amorphous InGaZnO4 of low density (5.53 g/cm³), Zn atom (bonded to 5 O; 3.64 Å from the defect) at an O vacancy holding one H (charge +1; as H on metal; the missing O was bonded to 2 In and 1 Zn; nearest metals In at 2.1 Å, In at 2.1 Å, Zn at 2.7 Å, Zn at 3.6 Å and Zn at 3.6 Å)
functional: r2SCAN
remark: not checked against measurements; a learned potential made the glass; without the cell's charged background, about 0.2 eV higher per unit of positive charge; with the core hole its sign may differ
initial-state ΔBE(Zn 1s) vs. the Zn mean in the defect-free film: 0.17 eV
change in the atom's initial-state Zn 1s binding energy on introducing the defect: 0.16 eV